Computed values

4H-SiC, vanadium substituting for Si paired with F substituting for C, 4H polytype, charge +1, spin 3/2, on the hexagonal site of C and the quasi-cubic site of Si, about C1 symmetry, nucleus: F with 2 Si at 1.91 Å and 1 V at 2.05 Å, part of the defect, 2.05 Å from the atom with the most spin by r2SCAN on HSE06 geometries (remark: this charge is never the stable one; a state with opposed spins is lower; the ground state is unsure) => atomic spin population (Voronoi partitioning) 0.146 electrons
monoclinic HfO₂ (P2₁/c), N_{O}-Ca_{Hf} associate, charge +2, spin 1/2, on the O site with 3 Hf at a mean 2.08 Å, about C1 symmetry, nucleus: Hf with 6 O at 2.01 to 2.24 Å, 3.14 Å from the atom with the most spin by HSE06 => atomic spin population (Voronoi partitioning) 0.009 electrons, s-orbital spin population in the atom's PAW sphere 0.001 electrons, p-projected spin magnetization within the atom's PAW sphere 0.001 electrons, d-projected spin magnetization within the atom's PAW sphere 0.008 electrons